Task: estimate the one-shot HSE06 on r²SCAN+rVV10 orbitals and geometries result for a vacuum-separated Hf₀.₅Zr₀.₅O₂ (111) slab containing 6 cation layers and constructed from the monoclinic structure (space group P21/c) (Hf/Zr alternating plane by plane, clean surfaces, 1 substitutional Sr at Hf sites with 1 O vacancy in a 49 Å² lateral cell, dopants in the surface cation layer) (remark: not checked against measurements).
Answer: solution energy (taking up rock-salt SrO and giving off monoclinic HfO2) -0.713 eV per Sr